Ag2IrMn9N3 (P-3m1) | LDA (remark: doubtful: it includes the strain energy of another functional's geometry) | E_mix (ref. Mn3IrN and Mn3AgN, both Pm-3m) 1.419 meV atom⁻¹